Computed values

crystal, space group, theory, free-carrier plasma frequency [eV], root mean square (RMS) electron velocity on the Fermi surface [×10⁵ m/s], product of electrical resistivity ρ and carrier mean free path λ [×10⁻¹⁶ Ω m²], lowest plasma frequency ωp [eV], ħω_p (max) [eV], product of resistivity and electron mean free path along the most favourable axis [×10⁻¹⁶ Ω m²]
La3YRu8P8, P4/mmm, r2SCAN, 3.74, 4.45, 17.3, 3.66, 3.90, 15.5
La2CuAl6Si4, No. 166, r2SCAN, 3.62, 6.57, 25.3, 1.71, 4.27, 18.4
YRuGa2, No. 62, r2SCAN, 1.83, 2.59, 42.3, 1.20, 2.66, 20.8
Ba3Pd7Ge4, No. 12, r2SCAN, 2.36, 2.95, 29.5, 1.44, 3.00, 20.2
Nb2WSe2S4, No. 8, r²SCAN+rVV10, 2.62, 2.95, 21.9, 0.40, 3.20, 14.7
Mg4PdAg3, No. 123, r2SCAN, 7.59, 11.4, 10.1, 6.86, 7.93, 9.24
YSc2Mg, P4mm, r2SCAN, 2.36, 2.48, 25.1, 1.63, 2.65, 21.2
MgGa2Bi, No. 123, r2SCAN, 7.64, 12.2, 10.6, 7.52, 7.70, 10.6